Simulation summary

FeRuP (P4/nmm) by DFT (r2SCAN) => interband part of Im ε(ω) at a photon energy of 0.5 eV 21, interband part of Im ε(ω) at a photon energy of 0.75 eV 37, interband part of Im ε(ω) at a photon energy of 1 eV 38, interband part of Im ε(ω) at a photon energy of 1.25 eV 38, interband part of Im ε(ω) at a photon energy of 1.5 eV 33, interband part of Im ε(ω) at a photon energy of 2 eV 30
Tl₃La₂NdTe₆ (C2/m) by r²SCAN+rVV10 shifted to the HSE06 gap (remark: 4f levels left out) => calculated absorption onset relative to the band gap 1.23 eV, direct-transition absorption onset at α = 10 × 10⁴ cm⁻¹ 2.98 eV, linear absorption coefficient (direct transitions, 589 nm) 0.0081 per μm, limiting efficiency of a 0.5-micrometre-thick solar cell based on the direct absorption spectrum 5.7 %
CaCu₃Ga₂ (Cmcm) by DFT (r2SCAN) => volume per atom 16.6 Å³/atom
V₂ZnC MAX phase by DFT (r2SCAN) => E_f -0.43 eV/atom
Fr₂Tl₃F₅ (C2/m) by DFT (r2SCAN) => E_f -2.19 eV/atom
NiZnGa₄ (I4/mcm) by DFT (r2SCAN) => ε′(633 nm) -7.5, ε″(633 nm) 33
C14H11Cl2N (P21) by r²SCAN+rVV10 => electron DOS mass m_de 7.1 m₀, effective density of states in the conduction band at 300 K 4.7e+20 per cm³, energy distance from the lowest conduction band to the next 0.00 eV, effective mass of holes 4.9 m₀, valence band DOS mass 11 m₀, effective valence band density of states (300 K) 9.2e+20 per cm³
BaSrNi2As4 (Amm2) by DFT (r2SCAN) => average net Bader charge per Ba atom 1.26 e, average net Bader charge per Sr atom 1.42 e, average net Bader charge per Ni atom -0.03 e, average net Bader charge per As atom -0.66 e